Calculated properties

Crystal	Space group	Method	Result
Rb<sub>3</sub>SeTe<sub>3</sub>V	No. 160	r2SCAN+rVV10	Rb 4p PDOS per atom integrated over occupied states 6.0; centroid of the occupied Rb 4p PDOS (E<sub>VBM</sub> = 0) -11.04 eV; V 3d PDOS per atom integrated over occupied states 3.7; centroid of the occupied V 3d PDOS (E<sub>VBM</sub> = 0) -1.88 eV; Te 5s PDOS per atom integrated over occupied states 1.8; centroid of the occupied Te 5s PDOS (E<sub>VBM</sub> = 0) -9.87 eV
Cl<sub>6</sub>CoPuRb	No. 5	r2SCAN+U+rVV10	magnetic moment at the Co site -2.68 μ_B; magnetic moment at the Pu site 4.70 μ_B
O<sub>6</sub>RuSr<sub>2</sub>Ti	No. 87	r²SCAN	Ti 3d PDOS per atom integrated over occupied states 2.1; mean energy of the filled titanium 3d states measured from the Fermi level -4.99 eV; Ru 4d PDOS per atom integrated over occupied states 5.8; mean energy of the filled ruthenium 4d states measured from the Fermi level -4.37 eV; O 2p PDOS per atom integrated over occupied states 5.0; mean energy of the filled oxygen 2p states measured from the Fermi level -4.31 eV
AuPt<sub>2</sub>Sr<sub>4</sub>	No. 166	r²SCAN	Pt 5d PDOS per atom integrated over occupied states 9.6; mean energy of the filled platinum 5d states measured from the Fermi level -2.77 eV; Au 5d PDOS per atom integrated over occupied states 9.9; mean energy of the filled gold 5d states measured from the Fermi level -4.84 eV